Calculated properties

gas-phase reaction Ge(OtBu)4 + H2S → Ge(OtBu)3(SH) + tBuOH; transition-state theory on ωB97M(2)//PBE0-D3(BJ) (remark: not checked against measurements; the barrier from the reactants' complex may be much higher); log10 of the reaction frequency per molecule (s⁻¹) in 100 Pa of co-reactant at 200 °C: -10.4; log10 of the reaction frequency per molecule (s⁻¹) in 100 Pa of co-reactant at 300 °C: -8.2; log10 of the reaction frequency per molecule (s⁻¹) in 100 Pa of co-reactant at 400 °C: -6.6
the gas-phase reaction TiCp2Cl2 + H2O → TiCpCl2(OH) + CpH; transition-state theory on ωB97M(2)//PBE0-D3(BJ) (remark: not checked against measurements; the barrier from the reactants' complex may be much higher); log10 of the reaction frequency per molecule (s⁻¹) in 100 Pa of co-reactant at 200 °C: -10.2; log10 of the reaction frequency per molecule (s⁻¹) in 100 Pa of co-reactant at 300 °C: -7.9; log10 of the reaction frequency per molecule (s⁻¹) in 100 Pa of co-reactant at 400 °C: -6.3
gas-phase reaction Ga(OMe)3 + H2S → Ga(OMe)2(SH) + MeOH; transition-state theory on r2SCAN-D4//PBE0-D3(BJ) (remark: not checked against measurements; the reactants first form a complex; the barrier from the reactants' complex may be much higher); log10 of the reaction frequency per molecule (s⁻¹) in 100 Pa of co-reactant at 200 °C: 5.9; log10 of the reaction frequency per molecule (s⁻¹) in 100 Pa of co-reactant at 300 °C: 5.3; log10 of the reaction frequency per molecule (s⁻¹) in 100 Pa of co-reactant at 400 °C: 4.8
the gas-phase reaction HfBr4 + H2S → HfBr3(SH) + HBr; transition-state theory on ωB97M(2)//PBE0-D3(BJ) (remark: not checked against measurements; the barrier from the reactants' complex may be much higher); log10 of the reaction frequency per molecule (s⁻¹) in 100 Pa of co-reactant at 200 °C: -5.1; log10 of the reaction frequency per molecule (s⁻¹) in 100 Pa of co-reactant at 300 °C: -3.6; log10 of the reaction frequency per molecule (s⁻¹) in 100 Pa of co-reactant at 400 °C: -2.6
the gas-phase reaction Ga(OtBu)3 + HF → GaF(OtBu)2 + tBuOH; transition-state theory on ωB97M-V (remark: not checked against measurements; the saddle lies below the separated products; the reactants first form a complex; the barrier from the reactants' complex may be much higher); log10 of the reaction frequency per molecule (s⁻¹) in 100 Pa of co-reactant at 400 °C: 6.8
gas-phase reaction MoO2Cl2 + H2O → MoO2Cl(OH) + HCl; transition-state theory on CCSD(T)//PBE0-D3(BJ) (remark: not checked against measurements; the barrier from the reactants' complex may be much higher); log10 of the reaction frequency per molecule (s⁻¹) in 100 Pa of co-reactant at 200 °C: -3.0; log10 of the reaction frequency per molecule (s⁻¹) in 100 Pa of co-reactant at 300 °C: -1.9; log10 of the reaction frequency per molecule (s⁻¹) in 100 Pa of co-reactant at 400 °C: -1.2
gas-phase reaction Te(NEtMe)2 + H2O → Te(NEtMe)(OH) + HNEtMe; transition-state theory on PBE0-D3(BJ) (remark: not checked against measurements; the barrier from the reactants' complex may be much higher); log10 of the reaction frequency per molecule (s⁻¹) in 100 Pa of co-reactant at 200 °C: -0.8; log10 of the reaction frequency per molecule (s⁻¹) in 100 Pa of co-reactant at 300 °C: -0.3; log10 of the reaction frequency per molecule (s⁻¹) in 100 Pa of co-reactant at 400 °C: 0.1
gas-phase reaction Co(iPr-amd)2 + HF → CoF(iPr-amd) + HiPr-amd, iPr-amd: N,N'-diisopropylacetamidinato; transition-state theory on ωB97M(2)//PBE0-D3(BJ) (remark: not checked against measurements; the saddle lies below the separated products; the reactants first form a complex; the barrier from the reactants' complex may be much higher); log10 of the reaction frequency per molecule (s⁻¹) in 100 Pa of co-reactant at 200 °C: 5.8; log10 of the reaction frequency per molecule (s⁻¹) in 100 Pa of co-reactant at 300 °C: 5.1; log10 of the reaction frequency per molecule (s⁻¹) in 100 Pa of co-reactant at 400 °C: 4.6